Calculated properties

AlGaN3Sc in Imm2, orthorhombic, -3% biaxial strain in the (001) plane, other dimensions held by B1WC => theoretical Eg^dir 2.961 eV
CdMn2V in Cmmm, orthorhombic by SevenNet-0 (machine-learned potential) (remark: doubtful: it relaxed to a cell whose proportions differ from the given one's by over 8%) => largest normal-mode wavenumber at the simulation cell's Brillouin-zone center 232.7 cm-1
Lu2Se3 in P21/m, monoclinic by PBEsol => energy relative to the R-3c phase 15.83 meV/atom
ordered Rb0.5K1.5S in P-4m2, tetragonal by GAM => formation energy per atom -0.90 eV atom⁻¹
ordered LiSn0.5Ge0.5Se1.5S0.5 in Cm, monoclinic, -0.8% biaxial strain in the (100) plane by r2SCAN => frequency of the lowest Γ-point optical mode (negative values denote imaginary frequencies) 54.56 cm-1, direction-averaged optical dielectric constant 7.323, static refractive index n(0) averaged over directions 2.706
F3O3Rb3Te in R3, rhombohedral by PBEsol => bulk modulus 32 GPa
CsGeO6I in P312 by r2SCAN => frequency of the lowest Γ-point optical mode (negative values denote imaginary frequencies) 53.74 cm-1
Cd3MgS2Se2 in P3m1 by GLLB-SC => directional harmonic mean hole mass ⟨1/mh*⟩⁻¹ 0.475 m₀